Within r2SCAN+rVV10, zinc-blende-type AlN alloyed with Sr and Zr at cation fractions of 12.5% and 12.5%, respectively (zero stress, one Al36Sr6Zr6N48 special quasirandom structure (SQS)) (remark: not checked against measurements) is found to have an energy relative to the wurtzite phase of 75.8 meV per formula unit.
Within r2SCAN+rVV10, zinc blende AlN with Mg on 25% of the cation sites and Hf on 25% of the cation sites (stress-free, one quasi-random Al24Mg12Hf12N48 cell) (remark: not checked against measurements) is found to have an energy relative to the wurtzite phase of -24.8 meV per formula unit.
Within HSE06 on r2SCAN+rVV10 geometries, Ca/O co-substituted zinc-blende Al0.75Sc0.25N with cation-site Ca and anion-site O fractions of 2.08% and 2.08% respectively (zero stress, one Al35Sc12CaN47O special quasirandom structure (SQS)) (remark: not checked against measurements) is found to have an energy relative to the wurtzite phase of 113.1 meV per formula unit.
layered hexagonal AlN alloyed with Li and Ta (16.7% and 16.7% of the cation sublattice, respectively), flat layers imposed (zero stress, one Al32Li8Ta8N48 special quasirandom structure (SQS)) was studied in HSE06 on r2SCAN+rVV10 geometries (remark: not checked against measurements), where its energy relative to the wurtzite phase equals 34.9 meV per formula unit.
layered hexagonal Al0.75Sc0.25N alloyed with Zn and Zr (8.33% and 8.33% of the cation sublattice, respectively), flat layers imposed (zero stress, one Al28Sc12Zr4Zn4N48 special quasirandom structure (SQS)) was studied in LDA (remark: not checked against measurements), where its energy relative to the wurtzite phase equals 40.2 meV per formula unit.
magnesium and tungsten co-doped GaN, rocksalt phase, at 12.5% and 4.17% of the cation sites, respectively (zero stress, one Ga40Mg6W2N48 special quasirandom structure (SQS)) was studied in HSE06 on r2SCAN+rVV10 geometries (remark: the same calculation in r2SCAN+rVV10 missed its lab check), where its energy relative to the wurtzite phase equals 681.8 meV per formula unit.
Within PBEsol, zinc blende AlN with Be on 25% of the cation sites and Ti on 25% of the cation sites (stress-free, one quasi-random Al24Be12Ti12N48 cell) (remark: not checked against measurements) is found to have an energy relative to the wurtzite phase of 70.8 meV per formula unit.
Within PBEsol, cubic rocksalt (B1) Zn0.67Mg0.33O doped with zirconium on 2.08% of the cation sites, charge-balanced by vacancies on 2.08% of the cation sites (zero stress, one Zn30Mg16ZrO48 special quasirandom structure (SQS)) (remark: the same calculation in r2SCAN+rVV10 missed its lab check) is found to have an energy relative to the wurtzite phase of 37.9 meV per formula unit.